r2SCAN+rVV10 run on 2-atom Ta cluster on Ru(0001), with a full layer of H in fcc hollows, lowest form found, including any reaction with the surface (remark: this method missed its lab check; it reacts with the surface, and a lower structure may well be missing) finished: per-atom dissociation energy of the supported cluster into isolated adatoms = 0.69 eV, energy per metal atom referenced to the bulk phase of the metal = 0.96 eV, energy released per atom on forming the adsorbed cluster from free gas-phase atoms (positive if exothermic) = 7.34 eV
PBE0-D3(BJ)//ωB97X-D3(BJ) run on dissociative ionization of gaseous SnF₂Cl₂ into SnFCl₂ + F⁺ + 2 e⁻ by electron impact (remark: not checked against measurements) finished: thermochemical threshold at 0 K = 21.85 eV
r2SCAN+rVV10 run on SiO₂(101) surface (α-cristobalite) bearing 4.9 OH/nm² as single silanols, reaction O-WF5* + AlEt3 → O-WEtF4* + AlEt2F (ligand swap with a co-reactant; following O-H* + WF6 → O-WF5* + HF; the grafted W is bonded to one O of the surface), 1.63 nm² cell finished: ZPE shift of the initial-state adsorption energy (before reaction) = 0.01 eV, change in the reaction energy on including ZPE, for separated reactants going to separated products = 0.01 eV
RPBE ΔSCF on r2SCAN+rVV10 geometries run on bare C54-TiSi2(001), C atom (bonded to 3 F and C; C-F 1.32 to 1.41 Å, C-C 1.52 Å) of intact adsorbed hexafluoroacetylacetone (enol), coverage 0.64 per nm² (remark: not checked against measurements; the thin slab distorts; the surface is metastable, as it has a lower form) finished: core-level C 1s binding-energy shift (relative to C bonded to 3 F and C in gaseous Hhfac, 1.34, 1.34, 1.34 and 1.52 Å from its heavy neighbours, after adding the adsorbate-free surface's work function) = -3.10 eV
rev-vdW-DF2 run on solid phase of Si₂Br₆, molecular crystal, space group C2/m, 1 formula unit per primitive cell (remark: this method missed its lab check on differences between like compounds; this functional's sublimation energies depend on the pseudopotentials) finished: ΔE_sub (static, no vibrations) = 88.2 kJ/mol, ΔH_sub(298 K) = 83.3 kJ/mol, intermolecular cohesive energy (molecules fixed in their crystal conformation) = 88.6 kJ/mol, intramolecular energy change on going from the crystal conformation to the relaxed gas-phase conformation = -0.4 kJ/mol
DFT-r2SCAN run on cubic nickel monoaluminide (NiAl) [#221], (110) surface, 16.2 Å slab, relaxed in the 1×1 cell, cut between atomic planes 2.02 Å apart, with Ni and Al outermost on both sides, for the outermost Al atom finished: atomic displacement along the outward surface normal from the bulk-truncated position = 0.08 Å, displacement parallel to the surface from the ideal bulk site = 0.00 Å, net Bader charge = 1.45 e, minimum Al-Ni distance = 2.483 Å
r2SCAN molecular dynamics run on bare (100) face of W, one impact of a neutral 15 eV He atom, incident along the normal, on a line that passes 1.41 Å from W at the top and 1.74 Å from W at the top, slab at 0 K, at the moment of the greatest force on the projectile (remark: one trajectory, not a mean) finished: force on the bombarding species = 43.2 eV/Å, internuclear distance between the projectile and the closest W atom = 1.17 Å, depth of the projectile relative to the highest host atom (positive below, negative above) = 0.55 Å, instantaneous projectile kinetic energy = 0.17 eV
DFT-r2SCAN run on the (30-32)[1-210] symmetric tilt grain boundary in hcp Os (remark: this method missed its lab check) finished: EGB = 2.095 J m⁻², areal excess volume = 0.22 Å
r2SCAN-D4//ωB97X-D3(BJ) run on gaseous AlMe2(NEt2), name: (diethylamido)dimethylaluminium (remark: this method's mean absolute error is over its lab check's limit) finished: vertical ionisation energy (VIE) = 7.74 eV
optB88-vdW//rev-vdW-DF2 run on surface reaction SiH(CH₃)₂_ads → SiHCH₃_ads + CH₃_ads over Ni(111) (remark: the same calculation in rev-vdW-DF2 missed its lab check) finished: forward activation barrier from the adsorbed reactant = 0.65 eV
r2SCAN+rVV10 run on hydroxylated rutile SnO2(110), with 4.7 terminal OH and 4.7 bridging OH per nm², after adsorbing 4.7 HCl per nm², 1.29 nm² cell (remark: from a provisional projection; sensitive to the slab's thickness) finished: mean ICOHP of the intact Sn–O back bonds before modification, for surface Sn bonded to 1 Cl of the added atoms = -4.54 eV, ICOHP_avg,after of retained Sn–O back bonds for surface Sn coordinated by 1 added Cl = -4.51 eV
detailed balance with unit sticking on r2SCAN+rVV10//rev-vdW-DF2 run on AlH₂Cl on Mo(110) (remark: the same calculation in rev-vdW-DF2 missed its lab check on binding energies; some starts fell apart, so it may be short-lived) finished: log10 k_des (s⁻¹) at 200 °C = -19.5, log10 k_des (s⁻¹) at 300 °C = -13.3, log10 k_des (s⁻¹) at 400 °C = -8.9
DFT-HSE06 run on interstitial O near the interface of SiO2 on Si(001) under 1.5% biaxial compression, 8.1 Å into the Si from interface 1, bonded to 2 Si at charge 0, Fermi level at the VBM of Si, against O2 molecules (remark: one site in one model; not converged with the cell's size; not checked against measurements) finished: formation energy (q = 0) = -2.72 eV
r2SCAN-D4//PBE0-D3(BJ) run on gas-phase reaction IrI2 → IrI + I (remark: not checked against measurements; spin-orbit coupling is treated only roughly) finished: bond dissociation enthalpy, ΔH_298 = 300.2 kJ/mol
PBEsol ΔSCF on r2SCAN+rVV10 geometries run on bare CoSi2(111), ending in a Si-Co-Si trilayer, surface Si atom (bonded to 2 Co and Si, and to O of the adsorbate; 0.1 Å above the adsorbate-free surface's top heavy atom) beside reacted N2O (split into N2 (on Co) and O (on Si)), coverage 0.91 per nm² (remark: its lab check passed, but had no case like this; other products may be lower) finished: Si 2p3/2 binding energy (referenced to the Fermi level, calibrated to one measured line) = 99.40 eV, binding energy offset of the silicon 2p3/2 photoemission peak from the substrate's own peak = -0.18 eV
DFT-r2SCAN run on amorphous InGaZnO_x (In/Ga/Zn molar ratio 3/2/1), Zn atom (neighbours O at 1.93, 1.98, 2.00 and 2.01 Å; nearest metal In at 2.97 Å; 3.75 Å from the defect) at interstitial H (charge 0; as H on metal; nearest metals Zn at 1.7 Å, Ga at 2.5 Å, In at 2.8 Å, Ga at 2.9 Å and In at 2.9 Å) (remark: a learned potential made the glass; this form is never the stable one in HSE06) finished: s-orbital spin population in the atom's PAW sphere = -0.001 electrons, p-orbital spin population in the atom's PAW sphere = 0.000 electrons, on-site d spin population (PAW sphere) = 0.007 electrons
r2SCAN+rVV10//rev-vdW-DF2 run on adsorbate layer of CO on Mo₅Si₃(110) with Si termination, 1.01 nm² cell (remark: not checked against measurements) finished: ΔE_ads per adsorbate (mean, 1.0 nm^-2, negative = exothermic) = -1.72 eV, ΔE_ads per adsorbate (mean, 4.0 nm^-2, negative = exothermic) = -1.55 eV, ΔE_ads per adsorbate (mean, 5.0 nm^-2, negative = exothermic) = -1.43 eV, ΔE_ads per adsorbate (mean, 6.0 nm^-2, negative = exothermic) = -1.34 eV, ΔE_ads per adsorbate (mean, 8.0 nm^-2, negative = exothermic) = -1.22 eV, ΔE_ads per adsorbate (mean, 9.9 nm^-2, negative = exothermic) = -1.08 eV
CCSD(T)//ωB97X-D3(BJ) run on gas-phase dissociative electron attachment e⁻ + (SiMeCl2)2 → CH3SiCl2SiCl2 + CH3⁻, parent molecule: 1,1,2,2-tetrachloro-1,2-dimethyldisilane (remark: not checked against measurements) finished: thermochemical threshold at 0 K = 3.80 eV
r2SCAN-D4//ωB97X-D3(BJ) run on gas-phase ligand exchange between AlH(CH₃)₂ and BH₃ to form AlH₂(CH₃) and BH₂CH₃ (remark: not checked against measurements) finished: molar reaction enthalpy ΔrH at T = 298 K = -13.0 kJ/mol
PBE0-D3(BJ) run on gas-phase reaction Co(acac)2 → Co(acac) + acac, acac: acetylacetonate (remark: not checked against measurements) finished: enthalpy change for the reaction at 298 K = 443.5 kJ/mol, entropy change of the reaction at 298 K and 1 bar = 212 J/(mol K)
RPBE on r2SCAN geometries run on cubic elemental rhodium (Rh) [#225], Rh-site In at the (111) ISF (remark: not checked against measurements) finished: ΔE_seg (site adjacent to the fault plane, nearest position, negative = segregation favored) = -0.112 eV
DD-PBE0 on HSE06 geometries run on beta-Si3N4 [P63/m], Ti on Si's site next to interstitial H, charge 0, spin 1/2, about Cs symmetry, nucleus: Si with 4 N at 1.67 to 1.78 Å, 2.81 Å from the atom with the most spin (remark: the isotropic part lacks core polarization) finished: ²⁹Si isotropic hyperfine coupling constant = -37.0 MHz, anisotropic ²⁹Si hyperfine constant b (A∥ = a + 2b) = -1.13 MHz
HSE06 on r2SCAN geometries run on InGaZnO₄ in a low-density amorphous state at 5.53 g/cm³, Ga atom (bonded to 4 O; 3.18 Å from the defect) at interstitial H (charge -1; as H on metal; nearest metals Zn at 1.6 Å, Zn at 2.0 Å, Zn at 2.6 Å, Ga at 3.1 Å and Ga at 3.2 Å) (remark: such values missed their lab check; a learned potential made the glass; usually not the lowest form at this charge) finished: C_Q (e²qQ/h) of ⁷¹Ga = 19.2 MHz
B3LYP-D4/C-PCM run on aqueous cleavage of the In-O bond of In(OH)2(H2O)-OSn(OH)3 (a cluster model of an oxide of In, Ga, Zn or Sn, such as IGZO or ITO) by F⁻, 3 further explicit waters, etchant at 1 mol/L, a path on which the metal first binds the new group (remark: this method missed its lab check; the metal has fewer neighbors than in many solids, so may react far more easily than its film; the metal may hold too few waters; ωB97M-V's barriers on metals are below measured ones; forms with a further bridge, which can be much lower, were left out) finished: free energy rise between the two structures that determine the ωB97M-V barrier (25 °C) = 34.0 kJ/mol
DFT-PBEsol run on ZrO₂ (Pca2₁), (011) film at -1% biaxial strain (remark: not checked against measurements) finished: calculated bandgap = 3.9 eV
PBE0-D3(BJ)//ωB97X-D3(BJ) run on neutral loss of OH on electron ionization of gaseous GaH₂(OH) (products: GaH₂⁺ + OH + 2 e⁻) (remark: not checked against measurements) finished: thermochemical threshold at 0 K = 11.48 eV
ωB97M-V//ωB97X-D3(BJ) run on the gas-phase ion-pair formation e⁻ + NEt3 → NEt2⁺ (rearranged) + C2H5⁻ + e⁻, parent molecule: triethylamine (remark: not checked against measurements) finished: thermochemical threshold at 0 K = 8.46 eV
DFT-r2SCAN run on indium zinc oxide (amorphous, 1 In per 1 Zn), In atom (bonded to 5 O; 3.73 Å from the defect) at interstitial H (charge +1; as a hydroxyl; nearest metals In at 2.5 Å, In at 2.6 Å, In at 2.9 Å, In at 3.2 Å and Zn at 3.2 Å) (remark: not checked against measurements; a learned potential made the glass; includes a lasting rearrangement of the glass; without the cell's charged background, about 0.2 eV higher per unit of positive charge; with the core hole its sign may differ) finished: initial-state In 1s core-level shift (CLS) from the mean In binding energy in the defect-free film = 0.07 eV, initial-state chemical shift of the In 1s XPS binding energy from the same atom's defect-free value = 0.04 eV
B2GP-PLYP-D3(BJ)//ωB97X-D3(BJ) run on reaction HfHF(g) → HfH(g) + F(g) (remark: not checked against measurements) finished: BDE at 0 K = 6.77 eV
r2SCAN+rVV10 run on polar orthorhombic (Pca21) Hf0.75Zr0.25O2 with Ga on 6.25% of the cation sites and compensating vacancies on 1.56% of the O sites, stress-free, one quasi-random Hf23Zr7Ga2O63 cell finished: effective coordination of Ga atoms = 5.0, average bond distance of Ga to its bonded neighbors = 1.966 Å, effective coordination of Hf atoms = 6.6, average bond distance of Hf to its bonded neighbors = 2.126 Å, effective coordination of Zr atoms = 6.6, average bond distance of Zr to its bonded neighbors = 2.134 Å
transition-state theory on rev-vdW-DF2//r2SCAN+rVV10 run on a-TiO₂ with a surface OH coverage of 4.1 per nm², reaction O-H* + MoO2Cl2 → O-MoO2Cl* + HCl at a full inhibitor layer of aniline (bound by aniline + OH* → C6H6N* + H2O; 2.7 per nm²), less one molecule per cell,, 1.46 nm² cell, gas at 10 Pa (remark: not checked against measurements; one patch of a glass that a learned potential made; with estimated vibrations) finished: log₁₀ of the net reaction rate per surface site (s⁻¹) at 250 °C, side reactions ignored = 2.0, log₁₀ of the net reaction rate per surface site (s⁻¹) at 400 °C, side reactions ignored = 1.3, log₁₀ of the net reaction rate per surface site (s⁻¹) at 550 °C, side reactions ignored = 1.0
ωB97M-V/SMD//B3LYP-D4 run on the second transition state in the aqueous cleavage of the Si-O bond of Si(OH)2F-OSiH3 (a cluster model of SiO2) by F⁻, 3 further explicit waters, etchant at 1 mol/L, associative path; at this point: Si-O breaks finished: Si–O(leaving group) Wiberg bond index = 0.13, q_IAO(central Si) = 2.01 e, IAO atomic charge on the departing O atom = -1.04 e